Simulation summary

Formula & Symmetry & Case & Theory & Work function [eV] & experiment \\
\hline
(101) B$_2$OsTb surface & Pnma, #62 & - & r2SCAN meta-GGA & 2.44 & - \\
SrMg5Al2 & Immm & (103) surface & r2SCAN meta-GGA & 3.83 & - \\
(101) GePY$_2$ surface & Cmcm, #63 & - & r2SCAN meta-GGA & 3.54 & - \\
(0001) platinum monoboride surface & R$\bar{3}$m, #166 & - & r2SCAN+D4 & 4.78 & - \\
(11$\bar{2}$2) CoFe$_4$Th surface & P$\bar{6}$m2, #187 & - & r2SCAN meta-GGA & 3.68 & - \\
LaMg2P2 & P-3m1 & (10-13) surface & r2SCAN meta-GGA & 3.07 & - \\
(101) CuGe$_4$Hf$_2$ surface & Cmcm, #63 & - & r2SCAN+rVV10 & 4.35 & - \\
Nb4MoMn & P4/mmm & (113) surface, no spin & r2SCAN meta-GGA & 3.81 & - \\
(20$\bar{2}$3) NiAs-type titanium monoantimonide surface & P6$_3$/mmc, #194 & - & r2SCAN+rVV10 & 4.28 & - \\
(11$\bar{2}$3) Ge$_3$Ir$_2$ surface & R$\bar{3}$c, #167 & - & r2SCAN meta-GGA & 4.66 & - \\
Pd2Te & Pnma & (001) surface & r2SCAN meta-GGA & 4.70 & - \\
(100) B$_2$ReTa$_2$ surface & P4/mbm, #127 & - & r2SCAN meta-GGA & 4.33 & - \\
(110) GeMnNi$_6$ surface & Fm$\bar{3}$m, #225 & - & r2SCAN meta-GGA & 4.36 & - \\
Mn4RuAl5 & P4/m & (121) surface & r2SCAN meta-GGA & 4.60 & - \\
(001) α-molybdenum disilicide surface & - & - & r2SCAN meta-GGA & 4.58 & MoSi2 (I4/mmm): work function = 4.73 eV \\
Zr2FeNi6 & C2/m & (13-1) surface & r2SCAN meta-GGA & 3.97 & - \\